Ti4S7Te [Pm]; PBE+D3(BJ); density of states N(E) averaged over approximately E_F ± 0.4 eV 0.451 states/eV per atom